First-principles data

Pt3Cu2Al3 (P4mm), neutral Al antisite on the Cu site (next to 8 Al and 4 Pt), calculated in a cell of 32 atoms
functional: HSE06
DOS near E_F (about ±0.4 eV): 0.291 states/eV per atom

Hf5Ga2Sb (Fmmm), neutral missing Ga atom, calculated in a cell of 32 atoms
functional: N12
DOS near E_F (about ±0.4 eV): 1.002 states/eV per atom

Ba3Ga2Si2 (Immm)
functional: r2SCAN
DOS near E_F (about ±0.4 eV): 0.403 states/eV per atom

D03-ordered Fe3Al, substitutional Mg impurity at the Al site, substituted fraction x = 1/8
functional: v2-sregTM
DOS near E_F (about ±0.4 eV): 0.913 states/eV per atom
spin polarization near the Fermi level: -40.62 %
net μ_spin per cell: 49.06 μB
largest atomic spin magnetic moment: 2.333 μB